First-principles data

AlSb (aluminum antimonide) [F-43m], (111) CTB, rotation twin, hole density of 2×10²⁰ /cm³ in the valence band; r²SCAN (remark: not checked against measurements); fault energy per unit area 12.8 mJ/m²